First-principles data

Calculations on MgMoN2 (P63/mmc) (-1% uniaxial strain along [0001]) with DFT-PBEsol yield a lowest optical phonon at the zone centre (negative if imaginary) of 125.1 cm⁻¹, a mean electronic relative permittivity of 11.61 and a long-wavelength refractive index (mean over directions) of 3.407.
With r2SCAN-L, we obtain for BaAgAl6 (P4/mmm) an energy of formation of -0.20 eV/atom.
With DFT (LDA), we obtain for BaSrTe2 (P4/mmm) (-2% uniaxial strain along [001]) a computed smallest direct gap of 1.472 eV.
Calculations on WMo3S8 (P-6m2) with HSE06+D3(BJ) yield an elastic constant C13 of 12.96 GPa, an elastic constant C33 of 82.89 GPa, an elastic constant C44 of 28.73 GPa and a Poisson's ratio (Hill average) of 0.197.